{"compound": "monoclinic CdAsO2Cl", "space_group": "P21/m, no. 11", "method": "PBEsol", "remark": "doubtful: two programs disagree under PBEsol", "lowest optical phonon frequency at Γ (imaginary shown as negative) [cm⁻¹]": -144.5}
{"compound": "rhombohedral Ba2NF", "space_group": "R-3m, no. 166", "method": "r2SCAN", "lowest optical phonon frequency at Γ (imaginary shown as negative) [cm⁻¹]": 53.96}
{"compound": "tetragonal LaNi2Ge2", "space_group": "I4/mmm, no. 139", "method": "r2SCAN", "lowest optical phonon frequency at Γ (imaginary shown as negative) [cm⁻¹]": 22.54}
{"compound": "tetragonal CuAl2BiSe2", "space_group": "I-4m2, no. 119", "method": "r2SCAN", "lowest optical phonon frequency at Γ (imaginary shown as negative) [cm⁻¹]": 49.21, "directionally averaged lattice thermal conductivity κL at 300 K [W/(m K)]": 7.749, "phonon thermal conductivity κph in the plane normal to c at 300 K [W/(m K)]": 9.096, "κl,avg (300 K, no isotope scattering) [W/(m K)]": 7.797}
{"compound": "rhombohedral Cu3AsSe3S", "space_group": "R3m, no. 160", "system": "pressure: 2 GPa", "method": "r2SCAN", "lowest optical phonon frequency at Γ (imaginary shown as negative) [cm⁻¹]": 61.73}
{"compound": "orthorhombic YScN2", "space_group": "Pmmn, no. 59", "system": "+1.5% (001) biaxial strain", "method": "r2SCAN", "remark": "doubtful: two programs disagree under PBEsol", "lowest optical phonon frequency at Γ (imaginary shown as negative) [cm⁻¹]": 49.15}
{"compound": "NiAs-type chromium(II) selenide", "method": "MACE-MPA-0 (machine-learned potential)", "remark": "not the ground state", "lowest optical phonon frequency at Γ (imaginary shown as negative) [cm⁻¹]": 109.0}
{"compound": "BAl2As2Sb", "space_group": "Pm", "method": "MACE-MPA-0 (machine-learned potential)", "lowest optical phonon frequency at Γ (imaginary shown as negative) [cm⁻¹]": 63.59}
{"compound": "tetragonal AlB2P2As", "space_group": "I-4m2, no. 119", "method": "SevenNet-l3i5 (machine-learned potential)", "lowest optical phonon frequency at Γ (imaginary shown as negative) [cm⁻¹]": 152.4}
{"compound": "SrSi2-type barium disilicide", "system": "+0.5% [001] uniaxial strain", "method": "vdW-DF3-opt2", "lowest optical phonon frequency at Γ (imaginary shown as negative) [cm⁻¹]": 55.97}
{"compound": "chalcopyrite ZnGeSb2", "space_group": "I-42d", "system": "-1.5% biaxial strain in the (001) plane", "method": "PBEsol", "lowest optical phonon frequency at Γ (imaginary shown as negative) [cm⁻¹]": 46.38}
{"compound": "cubic Hf4GeSn3", "space_group": "P-43m, no. 215", "system": "lattice parameters set to Pb4GeSn3 values", "method": "HSE06", "lowest optical phonon frequency at Γ (imaginary shown as negative) [cm⁻¹]": 39.77}